We ran PBEsol ΔSCF on HSE06 geometries on an O atom (bonded to 3 Ga at 1.86 to 1.95 Å; 2.5 Å from the defect's centre; 6.0 Å into the β-Ga2O3 from the other interface) at an O vacancy (charge 0; 6.0 Å into the β-Ga2O3 from the interface) in a stack of amorphous Al2O3 on β-Ga2O3(-201) (remark: atoms' shifts narrowly missed their lab check; one small model of the interface; the glass has partly ordered) and found that its core-level O 1s binding-energy shift (relative to the same atom without the defect) is 0.19 eV, its initial-state part of the O 1s shift (relative to the same atom without the defect) is 0.36 eV and its final-state (screening) part of the O 1s shift (relative to the same atom without the defect) is -0.17 eV.
We ran HSE06 ΔSCF on r2SCAN geometries on Y on Ge's site next to a vacancy of O in α-quartz GeO2 [P3121] (charge +1, atom: Y with 4 O at 2.05 to 2.94 Å, part of the defect) (remark: such values missed their lab check, which had only other elements) and found that its core-level Y 3d binding-energy shift (relative to Y on Ge's site at charge -1) is 2.42 eV.
We ran r2SCAN on HSE06 geometries on Fe on Ga's site next to interstitial Be in wurtzite GaN [P63mc] (charge +2, spin 5/2, about Cs symmetry, nucleus: Ga with 4 N at 1.94 to 1.96 Å, 3.22 Å from the atom with the most spin, mean of 2 alike) and found that its quadrupole coupling eQVzz/h of ⁶⁹Ga is 5.21 MHz and its net spin on the atom (in its Voronoi cell) is 0.010 electrons.
When an O atom (bonded to 2 Ga and 1 Zn; 3.76 Å from the defect) at interstitial H (charge +1; as a hydroxyl; nearest metals Ga at 2.4 Å, Ga at 2.4 Å, Ga at 2.8 Å, Zn at 2.9 Å and Ga at 3.0 Å) in amorphous Ga-Zn mixed oxide with a molar Ga-to-Zn ratio of 5:1 is calculated with r²SCAN (remark: not checked against measurements; a learned potential made the glass; without the cell's charged background, about 0.2 eV higher per unit of positive charge; with the core hole its sign may differ), the initial-state O 1s binding-energy shift (relative to its element's mean in the defect-free film) is 0.28 eV and the initial-state O 1s binding-energy shift (relative to the same atom without the defect) is -0.02 eV.
We ran HSE on an Ag interstitial in alpha-alumina (charge +2, spin 1/2, about Ci symmetry, nucleus: O with 4 Al at 1.92 to 2.10 Å and 1 Ag at 2.07 Å, 2.07 Å from the atom with the most spin, mean of 4 alike) and found that its isotropic ¹⁷O hyperfine coupling a is -39.7 MHz, its axial ¹⁷O hyperfine coupling b (A∥ = a + 2b) is -24.2 MHz, its net spin on the atom (in its Voronoi cell) is 0.133 electrons, its net s spin on the atom (in its PAW sphere) is 0.006 electrons and its net p spin on the atom (in its PAW sphere) is 0.118 electrons.
We ran PBEsol on HSE06 geometries on W substituting for Hf paired with Al substituting for Zr in ordered Hf0.5Zr0.5O2 [No. 7] (polar orthorhombic phase, Hf and Zr in alternate (001) planes, charge -3, spin 1, about C1 symmetry, nucleus: Al with 6 O at 1.83 to 2.09 Å, part of the defect, 3.66 Å from the atom with the most spin) and found that its quadrupole coupling eQVzz/h of ²⁷Al is -6.11 MHz and its net spin on the atom (in its Voronoi cell) is 0.010 electrons.
When hexagonal tungsten carbide [No. 187] (structure type WC, [0001] tensile test at a constant 4 GPa confining pressure, otherwise relaxed, stress and strain zeroed after hydrostatic loading) is calculated with GGA-PBEsol, the true tensile stress (at 1% tensile strain) is 9.13 GPa, the true tensile stress (at 2.5% tensile strain) is 22.0 GPa, the true tensile stress (at 5% tensile strain) is 41.2 GPa, the true tensile stress (at 7.5% tensile strain) is 57.6 GPa, the true tensile stress (at 10% tensile strain) is 71.8 GPa and the true tensile stress (at 12.5% tensile strain) is 83.9 GPa.
When a Na interstitial paired with substitutional Au in diamond cubic silicon (spin state with total moment 0 μB for defect charge 0 and 1 μB for defect charge -1, metastable form of the defect at charge 0) is calculated with DD-r2SCAN (remark: the spin is unsure; a lower electronic state was found; other motions may carry the capture; the carrier changes its orbital on the way; such barriers missed their lab check, and real ones can be far lower), the Marcus capture barrier (hole capture at charge -1) is 0.48 eV.
When [Cu(NO3)3(H2O)2]- (solvent: water) (square pyramidal, doublet, ligand bound by 3 O; ligand, in any protonation state: nitrate) is calculated with ωB97M-V/SMD//B3LYP-D4 with no outer waters, the intrinsic atomic orbital charge on Cu is 1.42 e, the mean intrinsic atomic orbital charge per NO3 ligand is -0.83 e, the mean intrinsic atomic orbital charge per water ligand is 0.03 e, the intrinsic atomic orbital charge on the most positive H is 0.426 e and the spin population on Cu is 0.77.
When the aqueous cleavage of the Si-Si bond of SiF3-SiH(SiH3)2 (a cluster model of silicon) by HF (3 further explicit waters, etchant at 1 mol/L, an alternative to the lowest path found, associative path) is calculated with ωB97M-V/SMD//B3LYP-D4 (remark: this method missed its lab check), the Gibbs energy barrier at 25 °C (largest rise from the reactants or any minimum reached first) is 87.2 kJ/mol.
We ran r²SCAN on a regular Hf-O bond near the interface of an orthorhombic Hf0.5Zr0.5O2(100) film on amorphous Al2O3 (0.0 Å into the amorphous Al2O3 from interface 1, total charge 0, reaction: among the atoms of Hf-O + H2, a step that breaks Hf-O and H-H and forms Zr-H, Al-H and O-H) (remark: one path at one site in one model; a more direct path may be much lower; more than one step, with one saddle converged; only H's modes are counted; not checked against measurements) and found that its zero-point correction to the forward barrier (with hydrogen) is 0.077 eV, its zero-point correction to the forward barrier (with deuterium) is 0.054 eV, its zero-point correction to the reverse barrier (with hydrogen) is -0.052 eV, its zero-point correction to the reverse barrier (with deuterium) is -0.037 eV, its zero-point correction to the reaction energy (with hydrogen) is 0.128 eV and its zero-point correction to the reaction energy (with deuterium) is 0.091 eV.
We ran r²SCAN on Co_i in amorphous Zr2Al2O7 (q = +1 e, Fermi level in mid-gap, arithmetic mean over the global-minimum sites of the cells) (remark: not checked against measurements; a learned potential made the glass) and found that its solution energy (against bulk Co) is 1.00 eV and its solution energy (against a free Co atom) is -3.62 eV.
When Sn on W's site beside an adatom of H in free-standing monolayer 2H-WS2 is calculated with r2SCAN+rVV10 (remark: the same atoms are lower as another defect; such values missed their lab check), the transition level above valence band (+1/0) is 0.20 eV, the transition level below conduction band (+1/0) is 1.78 eV, the transition level relative to the vacuum level (+1/0) is -5.76 eV, the transition level above valence band (0/-1) is 1.03 eV, the transition level below conduction band (0/-1) is 0.94 eV and the transition level relative to the vacuum level (0/-1) is -4.92 eV.
We ran r2SCAN ΔSCF on r2SCAN+rVV10 geometries on a surface Hf atom (bonded to 5 O and F, and to O of the adsorbate; 3.4 Å below the adsorbate-free surface's top heavy atom) beside intact adsorbed MoO2Cl2 on amorphous HfO2 with 6.7 F per nm² (coverage 0.84 per nm²) (remark: its lab check passed, but had no case like this; one small patch, and a learned potential made the glass; the surface is metastable, as it has a lower form; its calibration, in a metal, may not carry over; at best metastable, as a reacted form is lower; less sure for a transition metal in a compound) and found that its core-level Hf 4f7/2 binding energy (from the vacuum level of the adsorbate-free surface, calibrated to one measured line) is 22.38 eV.
When Sc-substituted polar orthorhombic Hf0.75Zr0.25O2 with Sc on 12.5% of cation sites and 3.12% of the O sites vacant to compensate it (stress-free, one Hf21Zr7Sc4O62 SQS, monodomain, 1 = long axis, 3 = polarization direction with fluorite as the nonpolar reference) is calculated with GGA-PBEsol (remark: not checked against measurements; functionals disagree widely), the piezoelectric constant e33 is -0.61 C/m².
When a Ga atom (bonded to 5 O; 2.39 Å from the defect) at interstitial H (charge +1; as a hydroxyl; nearest metals Zn at 2.4 Å, Ga at 2.4 Å, Zn at 2.6 Å, In at 2.7 Å and Ga at 2.8 Å) in a-In–Ga–Zn–O with cation ratio In:Ga:Zn = 1:1:4 is calculated with LAK on r2SCAN geometries (remark: such values missed their lab check; a learned potential made the glass; includes a lasting rearrangement of the glass), the quadrupole coupling C_Q of ⁷¹Ga is 9.0 MHz.
We ran r²SCAN on interstitial N in zinc-blende GaAs [F-43m] (charge 0, C2v symmetry, local vibrational mode: the 2nd highest of 3) and found that its isotope shift of the harmonic wavenumber (¹⁵N in place of ¹⁴N at the defect's N) is -21.1 cm-1.
When the band of the rock of CH3 bonded to N (mixed with the antisymmetric N-C stretch of CH3 bonded to N; the 4th highest in wavenumber of 4 such; one mode per cell) at the reacting site after the step SiMe3(NMe2) → SiMe3* + NMe2* on bare α-quartz SiO2(0001) reconstructed with surface Si-O-Si bridges (cell covering 1.4 square nanometres) is calculated with r2SCAN+rVV10 (remark: the product may have lower forms), the share of the named motion in the band is 66 %.
We ran HSE06 ΔSCF on an N atom (bonded to 3 Al at 1.81 to 1.82 Å; 0.0 Å from the defect's centre; 1.3 Å into the Al0.25Ga0.75N from the interface at the N face (000-1) of Al0.25Ga0.75N) at an N dangling bond (backed by three Al) (charge -1; 1.3 Å into the Al0.25Ga0.75N from the interface at the N face (000-1) of Al0.25Ga0.75N) in a stack of Al0.25Ga0.75N(0001)–Al2O3 interface structure (remark: atoms' shifts narrowly missed their lab check; one small model of the interface; the glass has partly ordered) and found that its core-level N 1s binding-energy shift (relative to the mean line inside the Al0.25Ga0.75N without the defect) is -2.15 eV.
When a carbon dangling bond (three silicon neighbors) with added sulfur near the interface between SiO2 and the polar faces of 4H-SiC (depth 1.0 Å in the 4H-SiC, SiO2 on C-face (000-1), interface 2) is calculated with HSE (remark: one site in one model; the site was built around H, so may be tight; a lower structure may be missing; not checked against measurements), the passivation reaction energy (negative if exothermic) exchanging atoms with orthorhombic S8 (Fermi level at mid-gap of 4H-SiC) is 1.11 eV and the passivation reaction energy (negative if exothermic) from H2S, releasing H2 (Fermi level at mid-gap of 4H-SiC) is 1.53 eV.
We ran binary-encounter-Bethe (BEB) theory on Hartree-Fock orbitals with an ωB97M-V threshold on gaseous XeF2 (name: xenon difluoride) (remark: this method missed its lab check) and found that its peak total electron-impact ionization cross section is 6.10 Å².
We ran r2SCAN+rVV10//rev-vdW-DF2 on the surface reaction TaCl5* + H* ⟶ TaCl4* + HCl* over Si-terminated TaSi2(10-12) with 13.8 nm⁻² of preadsorbed H (1.53 nm² of surface per periodic cell) (remark: the same calculation in rev-vdW-DF2 missed its lab check on clean surfaces' barriers; the surface itself rearranges; the layer rearranges into a higher form than its reference, and a lower one may exist; the barrier may be too low, as DFT didn't follow the whole path; DFT didn't follow the whole path) and found that its activation barrier from the separately adsorbed reactants is 1.91 eV.
We ran r²SCAN on an O atom (bonded to 4 Zn; 3.75 Å from the defect) at an O vacancy with one H 2.5 Å away (charge -1; as H on metal; the missing O was bonded to 1 Ga and 3 Zn; the metals nearest to the vacant site are Ga at 1.6 Å, Zn at 1.6 Å, Zn at 1.7 Å, Zn at 2.5 Å and Ga at 3.2 Å) in amorphous Ga-Zn mixed oxide with a molar Ga-to-Zn ratio of 1:5 (remark: such values missed their lab check; a learned potential made the glass; metals trap two of the electrons, and in HSE06 such forms are almost never as stable as charge +1) and found that its quadrupole coupling C_Q of ¹⁷O is 2.78 MHz and its field-gradient asymmetry η is 0.28.
When Si on Al's site next to interstitial N in wurtzite AlN [P63mc] (charge -1, spin 1/2, about C1 symmetry, nucleus: Al with 4 N at 1.86 to 1.90 Å, 4.98 Å from the atom with the most spin) is calculated with r2SCAN on HSE06 geometries (remark: this charge is never the stable one), the quadrupole coupling eQVzz/h of ²⁷Al is 2.75 MHz and the net spin on the atom (in its Voronoi cell) is 0.007 electrons.